Computed values

the 1T-TaSe2/1L-phosphorene contact was studied in r2SCAN+rVV10, where its unrelaxed work of separation equals 0.302 J/m², its spacing equals 3.414 Å and its work function of the contact equals 4.839 eV.